Simulation summary

TlTaO4 (P2/c, monoclinic) by r2SCAN => elongation of the Wulff shape 1.33, Wulff shape flatness 1.39, largest {hkl} Wulff area fraction 30 %, ⟨γ⟩_Wulff 0.913 J m-2, energy of formation of a 5 nm nanocrystal -2.058 eV/atom, sphericity of the equilibrium crystal shape 0.90
La2MgNiO6 (R-3, rhombohedral) by r2SCAN+U => elongation of the Wulff shape 1, Wulff shape flatness 1.01, largest {hkl} Wulff area fraction 48 %, ⟨γ⟩_Wulff 1.41 J m-2, energy of formation of a 5 nm nanocrystal -2.699 eV/atom, sphericity of the equilibrium crystal shape 0.92
Ru5Rh4 (I4/mmm, tetragonal) by r2SCAN => elongation of the Wulff shape 1.07, Wulff shape flatness 1, largest {hkl} Wulff area fraction 56 %, ⟨γ⟩_Wulff 2.67 J m-2, energy of formation of a 5 nm nanocrystal 0.323 eV/atom, sphericity of the equilibrium crystal shape 0.94
Th5Sn3 (P63/mcm) by r2SCAN+rVV10 => elongation of the Wulff shape 1, Wulff shape flatness 1.11, largest {hkl} Wulff area fraction 31 %, ⟨γ⟩_Wulff 1.406 J m-2, energy of formation of a 5 nm nanocrystal -0.235 eV/atom, sphericity of the equilibrium crystal shape 0.98
In6WO12 (R-3, rhombohedral) by r2SCAN+rVV10 => elongation of the Wulff shape 1, Wulff shape flatness 1.22, largest {hkl} Wulff area fraction 45 %, ⟨γ⟩_Wulff 1.197 J m-2, energy of formation of a 5 nm nanocrystal -1.879 eV/atom, sphericity of the equilibrium crystal shape 0.90
Hg4MnGa2Te8 (I-4m2, tetragonal) by r2SCAN+rVV10 => elongation of the Wulff shape 1, Wulff shape flatness 1.039, largest {hkl} Wulff area fraction 57 %, ⟨γ⟩_Wulff 0.31 J m-2, energy of formation of a 5 nm nanocrystal -0.209 eV/atom, sphericity of the equilibrium crystal shape 0.93
Mn2Pd6Cu (P42/mnm, tetragonal) by r2SCAN => elongation of the Wulff shape 1.02, Wulff shape flatness 1, ⟨γ⟩_Wulff 1.59 J m-2, energy of formation of a 5 nm nanocrystal -0.155 eV/atom, sphericity of the equilibrium crystal shape 0.93
ordered In0.875Ga0.125P (F-43m, cubic) by r2SCAN+rVV10 => elongation of the Wulff shape 1, Wulff shape flatness 1, ⟨γ⟩_Wulff 0.87 J m-2, energy of formation of a 5 nm nanocrystal -0.185 eV/atom, sphericity of the equilibrium crystal shape 0.924
Hf4SiC2 (Cmcm, orthorhombic) by r2SCAN => elongation of the Wulff shape 1.09, Wulff shape flatness 1.03, largest {hkl} Wulff area fraction 52.6 %, ⟨γ⟩_Wulff 2.09 J m-2, energy of formation of a 5 nm nanocrystal -0.625 eV/atom, sphericity of the equilibrium crystal shape 0.89
AlTe (I4/mmm, tetragonal) by r2SCAN+rVV10 => elongation of the Wulff shape 1, Wulff shape flatness 1.28, largest {hkl} Wulff area fraction 76 %, ⟨γ⟩_Wulff 0.248 J m-2, energy of formation of a 5 nm nanocrystal -0.204 eV/atom, sphericity of the equilibrium crystal shape 0.91
CuIn3Sb2Te2 (P-4m2, tetragonal) by r2SCAN+rVV10 => elongation of the Wulff shape 1, Wulff shape flatness 1.43, largest {hkl} Wulff area fraction 40 %, ⟨γ⟩_Wulff 0.493 J m-2, energy of formation of a 5 nm nanocrystal -0.128 eV/atom, sphericity of the equilibrium crystal shape 0.92
Sc10Ge3Te3 (P-62m, hexagonal) by r2SCAN => elongation of the Wulff shape 1, Wulff shape flatness 1.131, largest {hkl} Wulff area fraction 49 %, ⟨γ⟩_Wulff 0.96 J m-2, energy of formation of a 5 nm nanocrystal -0.757 eV/atom, sphericity of the equilibrium crystal shape 0.93
Ti2Ge (P-62m) by r2SCAN+rVV10 => elongation of the Wulff shape 1, Wulff shape flatness 1.064, ⟨γ⟩_Wulff 2.30 J m-2, energy of formation of a 5 nm nanocrystal -0.403 eV/atom, sphericity of the equilibrium crystal shape 0.96
GaGeO3 (P-31m, trigonal) by r2SCAN (remark: with most of the surface rearranged) => elongation of the Wulff shape 1, Wulff shape flatness 1.06, largest {hkl} Wulff area fraction 36 %, ⟨γ⟩_Wulff 1.19 J m-2, energy of formation of a 5 nm nanocrystal -1.702 eV/atom, sphericity of the equilibrium crystal shape 0.96
Nd2BC (C2/m, monoclinic) by r2SCAN+D4 => elongation of the Wulff shape 1.2, Wulff shape flatness 1.62, largest {hkl} Wulff area fraction 34 %, ⟨γ⟩_Wulff 0.97 J m-2, energy of formation of a 5 nm nanocrystal -0.229 eV/atom, sphericity of the equilibrium crystal shape 0.87
YMg3V4O12 (P1, triclinic) by r2SCAN (remark: with most of the surface rearranged) => elongation of the Wulff shape 1.04, Wulff shape flatness 1.04, largest {hkl} Wulff area fraction 13 %
yavapaiite-type BaHf(PO4)2 by r2SCAN => elongation of the Wulff shape 1, Wulff shape flatness 1.48, largest {hkl} Wulff area fraction 53 %, ⟨γ⟩_Wulff 0.75 J m-2, energy of formation of a 5 nm nanocrystal -3.006 eV/atom, sphericity of the equilibrium crystal shape 0.862
stannite Cu2HgGeTe4 by r2SCAN+rVV10 => elongation of the Wulff shape 1, Wulff shape flatness 1.09, largest {hkl} Wulff area fraction 24 %, ⟨γ⟩_Wulff 0.483 J m-2, energy of formation of a 5 nm nanocrystal -0.019 eV/atom, sphericity of the equilibrium crystal shape 0.97
ThB12 (Fm-3m, cubic) by r2SCAN => elongation of the Wulff shape 1, Wulff shape flatness 1, ⟨γ⟩_Wulff 2.71 J m-2, energy of formation of a 5 nm nanocrystal -0.084 eV/atom, sphericity of the equilibrium crystal shape 0.99, relative area of the {100} form in the equilibrium morphology 0.0 %
GdCuS2 (P21/c, monoclinic) by r2SCAN+rVV10 => elongation of the Wulff shape 1.05, Wulff shape flatness 1.17, largest {hkl} Wulff area fraction 30 %, ⟨γ⟩_Wulff 0.81 J m-2, energy of formation of a 5 nm nanocrystal -1.491 eV/atom, sphericity of the equilibrium crystal shape 0.91
RbGd2Se6 (Immm) by r2SCAN => elongation of the Wulff shape 1.14, Wulff shape flatness 1.04, largest {hkl} Wulff area fraction 34 %, ⟨γ⟩_Wulff 0.26 J m-2, energy of formation of a 5 nm nanocrystal -1.375 eV/atom, sphericity of the equilibrium crystal shape 0.949
MnNi4 (I4/m, tetragonal) by r2SCAN => elongation of the Wulff shape 1.01, Wulff shape flatness 1, ⟨γ⟩_Wulff 2.15 J m-2, energy of formation of a 5 nm nanocrystal 0.081 eV/atom, sphericity of the equilibrium crystal shape 0.94
Y2ReC2 (Pnma, orthorhombic) by r2SCAN => elongation of the Wulff shape 1.07, Wulff shape flatness 1.1, largest {hkl} Wulff area fraction 37 %, ⟨γ⟩_Wulff 1.748 J m-2, energy of formation of a 5 nm nanocrystal -0.313 eV/atom, sphericity of the equilibrium crystal shape 0.92
URuSb2 (P4/nmm) by r2SCAN+rVV10 => elongation of the Wulff shape 1, Wulff shape flatness 1.11, largest {hkl} Wulff area fraction 30 %, ⟨γ⟩_Wulff 1.28 J m-2, energy of formation of a 5 nm nanocrystal -0.279 eV/atom, sphericity of the equilibrium crystal shape 0.97
Pr2Ir3Ge5 (Ibam, orthorhombic) by r2SCAN => elongation of the Wulff shape 1.16, Wulff shape flatness 1.02, largest {hkl} Wulff area fraction 16.8 %, ⟨γ⟩_Wulff 1.28 J m-2, energy of formation of a 5 nm nanocrystal -0.617 eV/atom, sphericity of the equilibrium crystal shape 0.95
NaMnCrF6 (P321, trigonal) by r2SCAN+U => elongation of the Wulff shape 1, Wulff shape flatness 1.504, largest {hkl} Wulff area fraction 53 %, ⟨γ⟩_Wulff 0.61 J m-2, energy of formation of a 5 nm nanocrystal -2.982 eV/atom, sphericity of the equilibrium crystal shape 0.91
orthorhombic La2CoO4 by r2SCAN => elongation of the Wulff shape 1.092, Wulff shape flatness 1.06, largest {hkl} Wulff area fraction 32 %, ⟨γ⟩_Wulff 1.02 J m-2, energy of formation of a 5 nm nanocrystal -2.834 eV/atom, sphericity of the equilibrium crystal shape 0.95
Ca2Pd2Si (C2/c, monoclinic) by r2SCAN+rVV10 => elongation of the Wulff shape 1.07, Wulff shape flatness 1.05, largest {hkl} Wulff area fraction 19 %, ⟨γ⟩_Wulff 1.114 J m-2, energy of formation of a 5 nm nanocrystal -0.609 eV/atom, sphericity of the equilibrium crystal shape 0.96
Cu2HgSnTe2Se2 (C2) by r2SCAN+rVV10 => elongation of the Wulff shape 1.02, Wulff shape flatness 1.113, ⟨γ⟩_Wulff 0.47 J m-2, energy of formation of a 5 nm nanocrystal -0.135 eV/atom, sphericity of the equilibrium crystal shape 0.95
Hf3Pd3Al2 (P63/mcm, hexagonal) by r2SCAN => elongation of the Wulff shape 1, Wulff shape flatness 1, largest {hkl} Wulff area fraction 26 %, ⟨γ⟩_Wulff 1.909 J m-2, energy of formation of a 5 nm nanocrystal -0.487 eV/atom, sphericity of the equilibrium crystal shape 0.97
Hg2Cd (I4/mmm, tetragonal) by r2SCAN+rVV10 => elongation of the Wulff shape 1.23, Wulff shape flatness 1, largest {hkl} Wulff area fraction 35 %, ⟨γ⟩_Wulff 0.59 J m-2, energy of formation of a 5 nm nanocrystal 0.101 eV/atom, sphericity of the equilibrium crystal shape 0.94
GaAlO3 (R32, rhombohedral) by r2SCAN => elongation of the Wulff shape 1, Wulff shape flatness 1.23, largest {hkl} Wulff area fraction 33 %, ⟨γ⟩_Wulff 1.753 J m-2, energy of formation of a 5 nm nanocrystal -2.552 eV/atom, sphericity of the equilibrium crystal shape 0.95